Calculated properties

With MS-PBEl, we obtain for Cd3 Ga3 I3 Se1 Te2 (P31m) a direction-averaged hole mass mh (harmonic mean) of 0.397 m₀.